DFT results

RPBE run on individual Au adatom on Al(111) at +1.5% (tensile) in-plane biaxial strain (remark: not checked against measurements) finished: hopping diffusion barrier in the easiest direction = 0.119 eV, barrier for exchange with a surface atom = 0.465 eV
PBEsol run on individual Pt adatom on Cu(100) at +3% (tensile) in-plane biaxial strain (remark: not checked against measurements) finished: hopping diffusion barrier in the easiest direction = 1.115 eV, barrier for exchange with a surface atom = 0.491 eV
PBEsol run on single Au atom adsorbed on W(110) at a biaxial strain of −3% (remark: not checked against measurements) finished: hopping diffusion barrier in the easiest direction = 0.253 eV
r2SCAN+rVV10 run on a single N adatom on Hf(0001) (remark: this method missed its lab check on barriers; the program warned about an electronic state; the slab's magnetism may be an artefact) finished: hopping diffusion barrier in the easiest direction = 1.094 eV